Computed values

According to DFT-HSE06, ordered PbSnSeTe0.5S0.5 (Cm) has a calculated smallest direct gap of 0.580 eV.
According to DFT (LDA), ordered Rb0.5Li0.5GaS2 (I-4) has a calculated smallest direct gap of 2.288 eV.
At the DFT-r2SCAN level, CsRbBr2F2 (I4mm) (at 2 GPa) shows a calculated smallest direct gap of 2.837 eV.
At the WC level, ordered In0.25Al0.75Sb0.5As0.5 (R3m) (in the unit cell of InGa3Sb2As2) shows a calculated smallest direct gap of 0.224 eV.